{"formula": "tetragonal CuO", "sg": "P4_2/mmc", "xc": "rSCAN", "calculated band gap [eV]": 0.00}
{"formula": "cubic ZrO2", "case": "under 2.5 GPa pressure", "xc": "PBE", "hole mass (harmonic mean over directions) [m_e]": 0.709}
{"formula": "monoclinic W3TaGe2Si6", "sg": "C2/m", "xc": "PBE", "mean distance from the Ta site to its 10 nearest neighbours [Å]": 2.680}
{"formula": "monoclinic HfO2", "case": "under biaxial strain of +0.75% in the (001) plane", "xc": "PBE", "mean in-plane stress, positive in tension [GPa]": 2.976}